{"compound": "S8Ta2VW", "space_group": "P3m1", "system": "P_S (site 6 of 8), 1 in 24", "method": "DFT (r2SCAN)", "remark": "doubtful: it includes the strain energy of another functional's geometry", "substitution energy [eV]": 1.82}
{"compound": "Ag3La4Pd", "space_group": "P4/mmm", "system": "Au_Ag (14-fold site), 1 in 12", "method": "DFT-LDA", "remark": "doubtful: it includes the strain energy of another functional's geometry", "substitution energy [eV]": -1.12}
{"compound": "IrSnY", "space_group": "Pnma", "system": "Pt_Ir, 1 in 8", "method": "optB88-vdW", "remark": "doubtful: it includes the strain energy of another functional's geometry", "substitution energy [eV]": -0.81}
{"compound": "BeCd3Se4", "space_group": "P-43m", "system": "Tl substituting for Cd, 1 in 12", "method": "r2SCAN+rVV10", "substitution energy [eV]": 1.57}
{"compound": "Mo4V3", "space_group": "R-3", "system": "Cr_Mo (next to 2 Mo and 6 V), 1 in 16", "method": "SevenNet-l3i5 (machine-learned potential)", "substitution energy [eV]": 0.00}
{"compound": "Mn5Si3-type Si3Y5", "system": "Pb_Y (8-fold site), 1 in 30", "method": "SevenNet-l3i5 (machine-learned potential)", "substitution energy [eV]": 1.50}
{"compound": "β-NTa2", "system": "Ru_Ta, 1 in 18", "method": "DFT (PBEsol)", "substitution energy [eV]": 2.08}
{"compound": "reidite (O4SiZr)", "space_group": "I4_1/a", "system": "K_Zr, 1 in 4", "method": "r2SCAN+rVV10", "substitution energy [eV]": 13.40}
{"compound": "GePdSe3", "space_group": "C2/m", "system": "Sb_Se (site 1 of 3), 1 in 18", "method": "rVV10", "substitution energy [eV]": 1.00}
{"compound": "IrO6W", "space_group": "Fm-3m", "system": "Nb_W, 1 in 4", "method": "DFT-LDA", "remark": "doubtful: it includes the strain energy of another functional's geometry", "substitution energy [eV]": -0.55}
{"compound": "AuPt6Rh", "space_group": "P4/mmm", "system": "Zn_Au, 1 in 4", "method": "MACE-MPA-0 (machine-learned potential)", "substitution energy [eV]": -1.57}
{"compound": "tetragonal Ge2Mo", "system": "W_Ge, 1 in 18", "method": "DFT (PBEsol)", "substitution energy [eV]": 2.67}